Calculated properties

[DFT (LDA)] ZrCl4 (P2/c) (remark: doubtful): harmonic mean of the directional hole effective masses = 1.400 m0
[DFT-PBE] PbSiC2 (P63mc): harmonic mean of the directional hole effective masses = 0.267 m0
[DFT-PBE] BaSrTi2O6 (P4/mmm), 2 + 2 superlattice (remark: doubtful): harmonic mean of the directional hole effective masses = 1.266 m0
[PBE+D3(BJ)] Mo2S2TeSe (R3m), 1 + 1 superlattice: harmonic mean of the directional hole effective masses = 0.877 m0, polycrystalline shear modulus in the Voigt-Reuss-Hill approximation = 41.91 GPa, polycrystalline Young's modulus (Hill) = 101.9 GPa, c11 = 196.0 GPa, c12 = 45.34 GPa, c13 = 18.86 GPa
[TASK] half-Heusler TiNiGe: harmonic mean of the directional hole effective masses = 0.731 m0
[DFT-PBEsol] BaPbTi2O6 (Pmm2), 1 + 1 superlattice: harmonic mean of the directional hole effective masses = 0.596 m0
[DFT (LDA)] CaSnF2I2 (P4mm): harmonic mean of the directional hole effective masses = 0.811 m0, polycrystalline shear modulus in the Voigt-Reuss-Hill approximation = 18.55 GPa, polycrystalline Young's modulus (Hill) = 46.93 GPa, c11 = 83.16 GPa, c12 = 23.84 GPa, c13 = 23.88 GPa
[DFT-PBEsol] MgZnSe2 (Pca21), 2 + 2 superlattice: harmonic mean of the directional hole effective masses = 0.386 m0
[PBEsol+D3(BJ)] Sr2MgZnF8 (P4/mmm), 2 + 2 superlattice: harmonic mean of the directional hole effective masses = 2.036 m0
[PBE+D3(BJ)] SiGeN2O (Cm), 2 + 2 superlattice: harmonic mean of the directional hole effective masses = 2.721 m0
[DFT-PBE] GaBIn2P4 (P-4m2), 1 + 1 superlattice: harmonic mean of the directional hole effective masses = 0.164 m0
[SCAN] BaPbHfSnO6 (P4mm), 1 + 1 superlattice (remark: doubtful): harmonic mean of the directional hole effective masses = 1.726 m0